Simulation summary

α-cristobalite SiO2(101) slab bearing 4.9 single silanols (≡Si-OH) per square nanometer of surface, band of the Si-O stretch of OH bonded to Si (mixed with the motion of the slab's own bonds; bend of OH bonded to Si; the lower in wavenumber of 2 such; 2 modes per cell) at the reacting site after the step O-Hf(C5H5)2Cl* + H2O → O-Hf(C5H5)2(OH)* + HCl (earlier: HfCp2Cl2 binds at O-H and loses Cl as HCl), computational cell 1.6 nm² in area | r²SCAN+rVV10 (remark: the product may have lower forms) | mean length of the stretching bonds: 1.633 Å | Cartesian force constant between the bond's two atoms (along the bond): 26.0 eV/Å² | share of the named motion in the band: 56 %